Simulation summary

With GFN1-xTB (tight binding), we obtain for Al$_{3}$GaInP$_{5}$ [R3m, rhombohedral] (+1.2% biaxial strain in the (0001) plane) an elastic strain energy of 2.772 meV/atom and an average of the two in-plane principal stresses (tension taken as positive) of 1.614 GPa. Calculations on CsS$_{3}$Sn [P-1, triclinic] with PET-OMat-S (machine-learned potential) yield a heat of formation of -0.73 eV atom⁻¹. Calculations on Hg7O3Cl2 [Pbcm] (+2% biaxial strain in the (001) plane) with HSE06 hybrid DFT (remark: without LO-TO splitting) yield a maximum zone-center phonon frequency (no LO-TO splitting) of 561 cm-1. Calculations on vacancy-ordered double perovskite Br$_{6}$Rb$_{2}$Se with DFT (PBEsol) yield an atomic volume of 31.9 Å³/atom.